Q: What does r²SCAN give for the Ir3Si (001) surface (I4/mcm)?
A: The specific surface energy is 2.79 J/m².

Task: estimate the r²SCAN result for the (10-10) surface of Zr5Ge3 (P63/mcm).
Answer: specific surface energy 2.03 J/m²

Task: estimate the r²SCAN result for the Pd2Te (210) surface (Pnma).
Answer: specific surface energy 0.49 J/m²

Task: estimate the r²SCAN result for the CaFe3O5 (110) surface (Cmcm).
Answer: specific surface energy 1.03 J/m²

Q: What does r²SCAN+rVV10 give for the (010) surface of Zr3PbC (Cmcm)?
A: The specific surface energy is 1.68 J/m².

Task: estimate the r²SCAN result for the Fe7Co (100) surface (Im-3m).
Answer: specific surface energy 2.54 J/m²

Q: What does r²SCAN give for the GaNbO4 (010) surface (C2/m)?
A: The specific surface energy is 0.90 J/m².

Task: estimate the r²SCAN+U result for the (01-12) surface of CaScTi(PO4)3 (R3c).
Answer: specific surface energy 0.82 J/m²

Q: What does r²SCAN give for the La7Ti8RuSb8O48 (10-10) surface (P312) (remark: may be polar)?
A: The specific surface energy is 1.22 J/m².

Q: What does r²SCAN give for the Zr4Co2In5 (10-1) surface (P2/m)?
A: The specific surface energy is 1.16 J/m².

Q: What does r²SCAN give for the Ca2CuO3 (110) surface (Immm)?
A: The specific surface energy is 1.03 J/m².

Q: What does r²SCAN give for the La4SiO2 (109) surface (I4/mmm)?
A: The specific surface energy is 0.72 J/m².

Q: What does r²SCAN give for the (101) surface of Y2Si2O7 (P21/m)?
A: The specific surface energy is 1.10 J/m².

Task: estimate the r²SCAN result for the monoclinic Ni4B3 (001) surface (non-spin-polarized).
Answer: specific surface energy 2.11 J/m²

Q: What does GGA-PBEsol give for the Sc16GaGe7Se32 (111) surface (P-43m)?
A: The specific surface energy is 0.52 J/m².

Q: What does r²SCAN give for the Ag4HgSi2S7 (010) surface (Cc)?
A: The specific surface energy is 0.38 J/m².